Calculated properties

r²SCAN run on Ag5Zn6 in Immm finished: spectral position of the reflectivity minimum = 540 nm, reflectivity at the dip wavelength = 67 %
r²SCAN run on MnIn4SnS8 in R3m finished: DOS at the Fermi level (SOC included) = 0.08 per eV per atom
r²SCAN run on HfGa3 in Pm-3m finished: real part of the dielectric constant at a wavelength of 633 nm = -9.7, imaginary relative permittivity (2nk) at 633 nm = 15
r²SCAN+rVV10 run on Rb2VTe3 in P-1 finished: first-neighbor distance r(V–Te) = 2.49 angstrom, first-neighbor distance r(Rb–Te) = 3.59 angstrom
r²SCAN+rVV10 shifted to the HSE06 gap run on CsNaCdSe2 in I-4m2 finished: calculated onset–gap separation (E_onset − E_gap) = 0.10 eV, direct-transition absorption onset at α = 10 × 10⁴ cm⁻¹ = 3.32 eV, direct-transition absorption coefficient α(589 nm) = 0.00 per μm, theoretical maximum power conversion efficiency of a 0.5 μm thick solar cell from direct absorption = 15.2 %
r²SCAN+rVV10 shifted to the HSE06 gap run on Pa2O2Se2S in R-3m finished: calculated onset–gap separation (E_onset − E_gap) = 0.13 eV, direct-transition absorption onset at α = 10 × 10⁴ cm⁻¹ = 1.88 eV, direct-transition absorption coefficient α(589 nm) = 20 per μm, theoretical maximum power conversion efficiency of a 0.5 μm thick solar cell from direct absorption = 29.8 %
r²SCAN run on Sr2PdF6 in Cmce finished: C11 = 128 GPa, C12 = 55.3 GPa, C13 = 55.2 GPa, C22 = 97.7 GPa, C23 = 55.8 GPa, C33 = 98.4 GPa
r²SCAN+rVV10 run on C16H28N2O4 in P-1 finished: K/μ = 2.39, longitudinal sound velocity = 3.84 km s⁻¹, v_t = 1.99 km s⁻¹, average sound velocity = 2.23 km s⁻¹, θ_D = 332 K, minimum lattice contribution to the thermal conductivity = 1.1 W m-1 K-1
r²SCAN run on La2Ni4InAl in P-3m1 finished: principal component of the electric field gradient at the lanthanum site = -6.39 ×10²¹ V/m², quadrupole asymmetry parameter for lanthanum = 0.00, magnitude of the La quadrupole coupling constant = 31.8 MHz, highest La NQR frequency = 6.82 MHz, principal component of the electric field gradient at the indium site = 21.0 ×10²¹ V/m², quadrupole asymmetry parameter for indium = 0.00
r²SCAN run on LaSbP2 in Cm finished: abs. cross section per particle volume (small sphere in water, 400–700 nm) = 9.3 μm²/μm³, abs. cross section per particle volume (small sphere in water, 700–1350 nm) = 2.4 μm²/μm³
r²SCAN run on HfMnRhIr in F-43m finished: magnetic moment per atom = 1.25 μ_B/atom
r²SCAN+rVV10 run on C12H14N2O3 in P-1 finished: energy spacing of the two uppermost valence bands = 0.05 eV